{"compound": "tetragonal ordered Mn₂RuAl₁.₅Ga₁.₅", "space_group": "I4/mmm, no. 139", "method": "optB88-vdW", "remark": "doubtful: it includes the strain energy of another functional's geometry", "energy of mixing from Mn2RuAl3 and Mn2RuGa3 in the P4/mmm structure [meV/atom]": -1.067}